Simulation summary

compound & system & method & remark & log10 of the equilibrium fractional coverage of the molecular (non-dissociated) precursor state at 250 °C, ignoring its reactions \\
\hline
model SiOCH: methylated a-SiO2, 2.8 Si-CH3 nm⁻², 1.4 OH nm⁻² & RuO4 adsorbed on a full inhibitor layer of butyltrihydroxysilane (bound by Si(nBu)(OH)3 → SiC4H11O3* + H*; 2.8 per nm²), less one molecule per cell,, cell footprint 1.45 nm², gas pressure set to 10 Pa & transition-state theory on HSE06-D3(BJ)//r2SCAN+rVV10 & not checked against measurements; one patch of a glass that a learned potential made; the slab may have a lower form; with estimated vibrations & -4.3 \\